{"formula": "gaseous S(NHMe)(NEtMe)⁺", "case": "doublet, cation of: (ethylmethylamido)(methylamido)sulfur", "xc": "ωB97X-D3(BJ)", "net Hirshfeld charge on the S atom [e]": 0.34, "Hirshfeld fragment charge, NHMe [e]": 0.20, "NMeEt ligand charge (Hirshfeld) [e]": 0.46, "Hirshfeld ρ_s(S)": 0.39, "stockholder spin population of the methylamido ligand": 0.06, "Hirshfeld spin population on the NEtMe ligand": 0.56}